Computed values

Ca2Cu2Zn (Immm); MACE-MPA-0 (machine-learned potential); bulk modulus B0 42 GPa